Simulation summary

lithium silver chloride LiAgCl₂ (R-3m, rhombohedral), -1% [0001] uniaxial strain by DFT (PBEsol) -> effective mass of electrons 0.37 m₀
AgZn2GaO4 (P2/m), at 6 GPa by DFT (PBEsol) -> effective mass of electrons 0.43 m₀
tin dioxide (Pbcn, orthorhombic), using the TiO₂ cell parameters by DFT (PBEsol) -> effective mass of electrons 0.25 m₀ [expt.: unstrained SnO2 (P42/mnm): electron mass = 0.3 m_e (density-of-states)]
La₄O₄SSe (P2/m, monoclinic) by RPBE (remark: doubtful) -> effective mass of electrons 1.11 m₀
ordered Mo₀.₂₅W₀.₇₅S₂ (Imm2, orthorhombic), -1.6% biaxial strain parallel to (001) by optB88-vdW (remark: doubtful) -> effective mass of electrons 0.51 m₀
HfPtS4 (P2/m), +1.5% biaxial strain in the (100) plane, other dimensions held by rev-vdW-DF2 -> effective mass of electrons 0.43 m₀
HfZrTi2O8 (Amm2) by DFT (r2SCAN) (remark: doubtful) -> effective mass of electrons 1.14 m₀
ordered K₀.₅Na₀.₅H₂N (Pm, monoclinic), under an applied pressure of 4.5 GPa by DFT (r2SCAN) -> effective mass of electrons 0.42 m₀
Ag₄SrSe₂I₂ (P4/mmm, tetragonal) by DFT (PBEsol) -> effective mass of electrons 0.51 m₀
rubidium hexafluoroantimonate (R-3, rhombohedral), using the RbAsF₆ cell parameters by DFT (PBEsol) -> effective mass of electrons 0.83 m₀
ordered Hf₀.₂₅Ti₀.₇₅O₂ (Cm, monoclinic), -2.25% biaxial strain in (001), no Poisson relaxation by DFT (PBE) -> effective mass of electrons 0.68 m₀
W4SSe7 (P3m1), +2.4% biaxial strain in the (0001) plane by GFN1-xTB (tight binding) -> effective mass of electrons 0.61 m₀